{"formula": "alpha-quartz SiO2", "sg": "P3221", "case": "interstitial Ag, charge 0, spin 1/2, about C2 symmetry, nucleus: O with 2 Si at 1.62 to 1.63 Å, 2.96 Å from the atom with the most spin, mean of 2 alike", "xc": "PBEsol on HSE06 geometries", "remark": "this charge is never the stable one", "Fermi contact hyperfine coupling a_iso of ¹⁷O [MHz]": -16.7, "A_dip(¹⁷O) (A∥ = A_iso + 2A_dip) [MHz]": -0.90, "¹⁷O quadrupolar coupling constant CQ [MHz]": -5.05, "Voronoi atomic spin population ρ [electrons]": 0.014}
{"formula": "monoclinic hafnium dioxide", "case": "Hf-site Cr (CrHf), charge +1, spin 1/2, about C1 symmetry, nucleus: O with 1 Cr at 2.07 Å and 3 Hf at 2.17 to 2.29 Å, 2.07 Å from the atom with the most spin", "xc": "PBEsol on HSE06 geometries", "Fermi contact hyperfine coupling a_iso of ¹⁷O [MHz]": 0.17, "A_dip(¹⁷O) (A∥ = A_iso + 2A_dip) [MHz]": 2.80, "¹⁷O quadrupolar coupling constant CQ [MHz]": -2.46, "Voronoi atomic spin population ρ [electrons]": 0.007}